First-principles data

Within HSEsol, MgRaI₄ [I4₁/a, No. 88] is found to have an enthalpy of formation of -1.55 eV/atom.

Within r²SCAN+rVV10, Zr₃N₂Se₂Br₂ [C2/m, No. 12] is found to have an enthalpy of formation of -1.55 eV/atom.

GaCd₂LiS₄ [I4̄, No. 82] was studied in HSEsol, where its enthalpy of formation equals -0.96 eV/atom.

V₂RbO₅ [P1, No. 1] was studied in r²SCAN+U, where its enthalpy of formation equals -2.39 eV/atom.

Within PBE, IrZrAs [Pnma, No. 62] (no spin) is found to have an enthalpy of formation of -0.89 eV/atom.

Sr2InTaO6 [R-3] was studied in r2SCAN, where its enthalpy of formation equals -2.97 eV/atom.

Li₅NS [P6̄m2, No. 187] was studied in r²SCAN+rVV10, where its enthalpy of formation equals -0.82 eV/atom.

Within PBE, Sr₂SbI [R3̄m, No. 166] is found to have an enthalpy of formation of -1.34 eV/atom.

Pt₂Eu [P6₃/mmc, No. 194] was studied in r2SCAN, where its enthalpy of formation equals -0.99 eV/atom.

PtCs₆SeI₂ [P4/nmm, No. 129] was studied in r²SCAN+rVV10, where its enthalpy of formation equals -1.10 eV/atom.

Within r2SCAN, Pd₄NiSrSb₃ [Cmcm, No. 63] is found to have an enthalpy of formation of -0.58 eV/atom.

BeCuEuSi₂ [P4/nmm, No. 129] was studied in PBE, where its enthalpy of formation equals -0.39 eV/atom.

Within r2SCAN, BiInAu₂ [P6̄m2, No. 187] is found to have an enthalpy of formation of -0.14 eV/atom.

Within PBE, Sn₄Ti₃Zr₂ [P6₃/mcm, No. 193] is found to have an enthalpy of formation of -0.42 eV/atom.

Within r2SCAN, trilithium tantalate [C2/c, No. 15] is found to have an enthalpy of formation of -2.70 eV/atom.

BaLiBr₃ [Pnma, No. 62] was studied in r2SCAN, where its enthalpy of formation equals -2.20 eV/atom.

Within r2SCAN, IrCoMnSb [F4̄3m, No. 216] is found to have an enthalpy of formation of -0.20 eV/atom.

CuSc₂ [I4/mcm, No. 140] was studied in PBE, where its enthalpy of formation equals -0.13 eV/atom.

Within r2SCAN, RhCoP [P4/nmm, No. 129] is found to have an enthalpy of formation of -0.60 eV/atom.

Within r2SCAN, NiMg₂SrAs₂ [P2/c, No. 13] (no spin) is found to have an enthalpy of formation of -0.67 eV/atom.

Within r2SCAN, CdNpF6 [P21/m] is found to have an enthalpy of formation of -3.44 eV/atom.

Within r2SCAN, IrAgKF₇ [C2/c, No. 15] is found to have an enthalpy of formation of -1.90 eV/atom.

Within r²SCANh, BeMgS₂ [P3m1, No. 156] is found to have an enthalpy of formation of -1.30 eV/atom.

Within rev-vdW-DF2, Be₂KAsSe [I4mm, No. 107] is found to have an enthalpy of formation of -0.65 eV/atom.